Calculated properties

Au2CdSnS3Se (space group Cm, #8) / DFT-HSE06 (remark: without LO-TO splitting) / highest optical phonon frequency at Γ: 367 cm-1